Computed values

Q: What does r2SCAN shifted to the HSE06 gap give for La3 O10 Tc2 [C2/m]?
A: The refractive index at 589 nm (at 11° from a) is 2.41, the refractive index at 589 nm (at 35° from c) is 2.60 and the refractive index at 589 nm (at 13° from b) is 2.70.

Task: estimate the r2SCAN+rVV10 shifted to the HSE06 gap result for Cs1 I8 In2 Rb1 [R-3].
Answer: refractive index at 589 nm (across c) 2.03 and refractive index at 589 nm (along c) 1.99

Q: What does r2SCAN shifted to the HSE06 gap give for Mg(OH)F [Pnma]?
A: The refractive index at 589 nm (along a) is 1.47, the refractive index at 589 nm (along b) is 1.47 and the refractive index at 589 nm (along c) is 1.49.

Q: What does r2SCAN+rVV10 shifted to the HSE06 gap give for UH12C8O6 [P-1]?
A: The refractive index at 589 nm (at 55° from c) is 1.69, the refractive index at 589 nm (at 49° from c) is 1.72 and the refractive index at 589 nm (at 34° from a) is 1.75.

Q: What does r2SCAN shifted to the HSE06 gap give for LiYb2F7 [Cmm2]?
A: The refractive index at 589 nm (along a) is 1.36, the refractive index at 589 nm (along b) is 1.37 and the refractive index at 589 nm (along c) is 1.37.

Task: estimate the r2SCAN shifted to the HSE06 gap result for La2 Mg1 O6 Sn1 [P2_1/c].
Answer: refractive index at 589 nm (nearly perpendicular to the ab plane) 2.01, refractive index at 589 nm (along b) 2.02 and refractive index at 589 nm (at 7° from a) 2.04

Q: What does r2SCAN+rVV10 shifted to the HSE06 gap give for H6 K1 Ni1 Rb1 [P3m1]?
A: The refractive index at 589 nm (across c) is 1.87 and the refractive index at 589 nm (along c) is 1.82.

Q: What does r2SCAN+rVV10 shifted to the HSE06 gap give for CsHgScSe3 [Cmcm]?
A: The refractive index at 589 nm (along a) is 2.90, the refractive index at 589 nm (along b) is 2.56 and the refractive index at 589 nm (along c) is 3.09.

Q: What does r2SCAN+rVV10 shifted to the HSE06 gap give for Hf1 Na2 Pb1 Te4 [P2/m]?
A: The refractive index at 589 nm (nearly perpendicular to the ab plane) is 3.21, the refractive index at 589 nm (along b) is 4.06 and the refractive index at 589 nm (at 4° from a) is 5.54.

Task: estimate the r2SCAN+U shifted to the HSE06 gap result for Mn3 O6 Zn1 [P2_1/c].
Answer: refractive index at 589 nm (at 58° from a) 2.38, refractive index at 589 nm (along b) 2.60 and refractive index at 589 nm (at 28° from c) 2.69

Task: estimate the r2SCAN shifted to the HSE06 gap result for Ce1 Gd1 O2 S1 [P3m1].
Answer: refractive index at 589 nm (across c) 2.25 and refractive index at 589 nm (along c) 2.21

Q: What does r2SCAN shifted to the HSE06 gap give for H1 I1 O1 Pb1 [Pnma]?
A: The refractive index at 589 nm (along a) is 2.38, the refractive index at 589 nm (along b) is 2.42 and the refractive index at 589 nm (along c) is 2.50.

Q: What does r2SCAN+rVV10 shifted to the HSE06 gap give for As2 Ba2 Mg1 [Cmc2_1]?
A: The refractive index at 589 nm (along a) is 3.49, the refractive index at 589 nm (along b) is 3.41 and the refractive index at 589 nm (along c) is 3.56.

Task: estimate the r2SCAN shifted to the HSE06 gap result for syngenite K2Ca(SO4)2·H2O.
Answer: refractive index at 589 nm (at 5° from c) 1.56, refractive index at 589 nm (along b) 1.56 and refractive index at 589 nm (nearly perpendicular to the bc plane) 1.57

Task: estimate the r2SCAN+rVV10 shifted to the HSE06 gap result for Br1 I2 Np1 [C2/m].
Answer: refractive index at 589 nm (along b) 2.08, refractive index at 589 nm (nearly perpendicular to the bc plane) 2.09 and refractive index at 589 nm (at 6° from c) 2.38

Q: What does r2SCAN shifted to the HSE06 gap give for CaBi2PtO6 [R3]?
A: The refractive index at 589 nm (across c) is 2.56 and the refractive index at 589 nm (along c) is 2.51.

Task: estimate the r2SCAN shifted to the HSE06 gap + spin-orbit coupling result for H4 La2 Po1 [R-3m].
Answer: refractive index at 589 nm (across c) 3.34 and refractive index at 589 nm (along c) 3.42

Q: What does r2SCAN+rVV10 shifted to the HSE06 gap give for CsTl2Zn2Cl7 [R32]?
A: The refractive index at 589 nm (across c) is 1.78 and the refractive index at 589 nm (along c) is 1.79.

Task: estimate the r2SCAN+U shifted to the HSE06 gap result for Co1 F6 Li1 Tl2 [Immm].
Answer: refractive index at 589 nm (along a) 2.02, refractive index at 589 nm (along b) 2.25 and refractive index at 589 nm (along c) 2.03

Task: estimate the r2SCAN+rVV10 shifted to the HSE06 gap result for HoO(NO3) [Pcca].
Answer: refractive index at 589 nm (along a) 1.82, refractive index at 589 nm (along b) 1.99 and refractive index at 589 nm (along c) 1.83

Q: What does r2SCAN shifted to the HSE06 gap + spin-orbit coupling give for Cl2 F6 Ga2 Pb1 [P-3m1]?
A: The refractive index at 589 nm (across c) is 1.56 and the refractive index at 589 nm (along c) is 1.63.

Task: estimate the r2SCAN+U shifted to the HSE06 gap result for Ca3 O12 Si3 V2 [P-1].
Answer: refractive index at 589 nm (at 28° from c) 1.82, refractive index at 589 nm (at 30° from b) 1.83 and refractive index at 589 nm (at 24° from a) 1.84

Task: estimate the r2SCAN shifted to the HSE06 gap result for Ga2 N4 Sr3 [C2/c].
Answer: refractive index at 589 nm (at 35° from a) 2.45, refractive index at 589 nm (at 32° from c) 2.45 and refractive index at 589 nm (along b) 2.51

Q: What does r2SCAN shifted to the HSE06 gap give for As3 Rb1 Zn4 [P4/mmm]?
A: The refractive index at 589 nm (across c) is 3.81 and the refractive index at 589 nm (along c) is 3.64.